crystal; space group; case; theory; result
Sn2Si5Ge7; I-4m2, no. 119; Sb incorporated on the Sn sublattice, 1/4 substitution; GFN1-xTB (tight binding); calculated gap between filled and empty levels 0.000 eV
ScHfRuCo; P4mm, no. 99; Zr incorporated on the Hf sublattice, 1/8 substitution; SevenNet-0 (machine-learned potential); substitution energy 0.27 eV
Ca3Al2Ge4; C2/m; (010) surface, 4.1 Å film; HSE06; calculated band gap 0.00 eV
(10-10) Mn2Co3Ge surface; P-3m1, no. 164; 6.9 Å thick film; PBEsol; "mean distance to the nearest neighbour 2.366 Å; distance between the film's outermost nuclei 5.789 Å; shortest distance between two atoms 2.230 Å"